DFT (LDA) gives a neutral O interstitial in TiSn2S3Se3 (space group P3m1) (36-atom cell, from the pure elements) (remark: doubtful: it includes the strain energy of another functional's geometry) a formation energy of -0.88 eV.

DFT-HSE06 predicts that InGaAs2(11-20) (space group P3m1, No. 156) (8.3 Å slab) has a calculated Eg^dir of 1.933 eV. Measurements on Ga0.5In0.5As (alloy, F-43m) find a band gap of 0.72 eV (polycrystal, 300 K, direct, n = 5e16 to 2.5e18 cm-3, photoconductivity).

HSE06@PBE gives ZnS (space group Cm, No. 8) a calculated largest eigenvalue gap in the neighborhood of the Fermi level of 3.441 eV and a calculated E_gap (HOMO-LUMO) of 3.441 eV. When ZnS (sphalerite, F-43m) is measured, the band gap is 3.6 eV (at Γ).

rev-vdW-DF2 predicts that a nanosheet of SnGeSe2 (space group P21/m, No. 11) (1-layer) has a heat of formation of -0.22 eV/atom.